DFT results

With r2SCAN, we obtain for the asymmetric (1 0 0)/(3 -2 6) GB with 77° misorientation in MnP-type NiSi a radius of the largest interstitial hole, to the nearest nucleus of 2.16 Å.
With r²SCAN+rVV10, we obtain for tin ad-atom on a free-standing GaS sheet one layer thick a most stable charge with Fermi level in mid gap of 1 e.
With rev-vdW-DF2, we obtain for pyridine adsorbed on bare Ti(0001) (coverage 0.84 per nm², intact) (remark: the same calculation in r2SCAN+rVV10 missed its lab check; the program warned about an electronic state) an adsorption energy (negative if bound) of -5.09 eV.
With r²SCAN with spin–orbit coupling + Boltzmann transport with a constant mean free path, we obtain for NiAs-type NbS (r2SCAN structure) (remark: not checked against measurements; the lattice has imaginary phonons at 295 K in one or more functionals) a transverse orbital magnetoresistance Δρ/ρ (averaged over three axes, with field times mean free path at 100 T nm) of 1.5 %, a transverse orbital magnetoresistance Δρ/ρ (averaged over three axes, with field times mean free path at 1000 T nm) of 37 %, a longitudinal orbital magnetoresistance Δρ/ρ (averaged over three axes, with field times mean free path at 100 T nm) of 0.45 % and a longitudinal orbital magnetoresistance Δρ/ρ (averaged over three axes, with field times mean free path at 1000 T nm) of 12 %.
Calculations on interstitial H in amorphous In-Ga-Zn oxide (In:Ga:Zn = 4:1:1) (mean over sites, Fermi level at the conduction band minimum, against ½H2) with DD-PBE0 (remark: a learned potential made the glass; not checked against measurements; some of its traps are shallow in r2SCAN, and may ionise in a larger cell) yield a formation energy (charge -1) of 0.49 eV.
With optB88-vdW//rev-vdW-DF2, we obtain for Si(CH$_3$)(OH)* → CH$_3$* + SiOH* on Mo(110) (remark: not checked against measurements) a reaction energy (each species adsorbed separately) of -0.37 eV.
Calculations on the reaction SiHCl3(g) → SiCl3* + H* (dissociative adsorption; SiCl3 goes to the C atom and H to the Si atom) at an atom of a step's edge and a top atom bonded to it (bare Si and bare C) on otherwise H-passivated 4H-SiC(000-1) surface with bilayer-high steps (2.62 nm² cell) with transition-state theory on RPBE//r²SCAN+rVV10 (remark: r2SCAN+rVV10 missed its lab check on barriers) yield a log10 of the rate of crossing the barrier in s⁻¹ (from the gas at 1 Torr, per free site, 1100 °C) of -0.4, a log10 of the rate of crossing the barrier in s⁻¹ (from the gas at 1 Torr, per free site, 1350 °C) of -0.1 and a log10 of the rate of crossing the barrier in s⁻¹ (from the gas at 1 Torr, per free site, 1600 °C) of 0.2.
Calculations on a Cl atom (bonded to Mo, and to Ir of the surface; one of 2 alike) of intact adsorbed MoO2Cl2 on (2×2)-O_fcc/Ir(111) at θ_O = 0.25 (coverage 0.98 per nm²) with r²SCAN+rVV10 (remark: a bond of the surface opens) yield a bond length Cl-Mo of 2.47 Å, a bond length Cl-Ir (to the surface) of 2.41 Å and a height above the adsorbate-free surface's top heavy atom of 1.2 Å.
With r²SCAN-D4//ωB97X-D3(BJ), we obtain for the reactant complex of the gas-phase protolysis Ir(C2H4)2Cp + HCOOH → Ir(C2H4)2(HCOO) + CpH (singlet) (remark: not checked against measurements) an enthalpy at 298 K relative to the separated reactants of -40.3 kJ/mol.
Calculations on fluorine in an interstitial position complexed with a hafnium-on-silicon substitution in α-quartz O$_2$Si (charge -1, atom: F with 1 Hf at 2.00 Å and 3 O at 2.48 to 2.56 Å, part of the defect) with HSE06 ΔSCF on r²SCAN geometries (remark: such values missed their lab check, which had only other elements) yield a core-level F 1s binding-energy shift (relative to F on O's site at charge +1) of -7.70 eV.
With LAK on r²SCAN geometries, we obtain for a Zn atom (bonded to 4 O; 2.63 Å from the defect) at an O vacancy holding two H (charge +2; as one H on metal and a hydroxyl; the missing O was bonded to 1 Ga and 3 Zn; nearest metals Ga at 1.9 Å, Zn at 1.9 Å, Zn at 2.1 Å, Zn at 2.8 Å and Zn at 3.3 Å) in amorphous Ga-Zn oxide (Ga:Zn = 1:2) (remark: such values missed their lab check; a learned potential made the glass) a quadrupole coupling C_Q of ⁶⁷Zn of 13.6 MHz.
Calculations on CH$_3$C(C)(CH$_3$)NH$_2$* → CH$_3$C(C)CH$_3$* + NH$_2$* on Ru(0001) with rev-vdW-DF2 (remark: this method missed its lab check) yield an activation barrier from the adsorbed reactant of 0.97 eV.
Calculations on an isolated N⁰–Mo⁰ atom pair (lowest electronic state found, relative to the separate atoms) with scalar-relativistic CCSD(T) (remark: not checked against measurements) yield an interaction energy (1.3 Å apart) of 0.109 eV, an interaction energy (1.4 Å apart) of -3.048 eV and an interaction energy (1.5 Å apart) of -4.620 eV.
Calculations on the gas-phase dissociative ionization e⁻ + CH → C⁺ + H + 2 e⁻ with PBE0-D3(BJ)//ωB97X-D3(BJ) (remark: not checked against measurements) yield a thermochemical threshold energy at 0 K of 14.92 eV.
With r²SCAN+rVV10, we obtain for one Xe atom in low-k organosilicate glass (SiCOH) with a 1:3 CH3:Si ratio (Si$_{30}$C$_{10}$O$_{55}$H$_{30}$ supercell) (at one cell's bottleneck, centred 1.43 Å from the nearest atom of the undisturbed glass, closest contact Xe to H 2.93 Å, at the transition state) (remark: the glass is a bond-switching model; the top is approximate, as no saddle converged) a harmonic wavenumber of the guest with the glass held still (highest mode) of 80 cm-1 and a harmonic wavenumber of the guest with the glass held still (2nd highest mode) of 40 cm-1.
With LAK on r²SCAN geometries, we obtain for a Zn atom (bonded to 4 O; 3.03 Å from the defect) at interstitial H (charge -1; as a hydroxyl; nearest metals In at 2.5 Å, Zn at 2.5 Å, In at 2.9 Å, Zn at 3.0 Å and In at 3.2 Å) in amorphous oxide with a metal composition of In:Ga:Zn = 2:2:1 (remark: such values missed their lab check; a learned potential made the glass; metals trap two of the electrons, and in HSE06 such forms are almost never as stable as charge +1; includes a lasting rearrangement of the glass) a quadrupole coupling C_Q of ⁶⁷Zn of 10.9 MHz.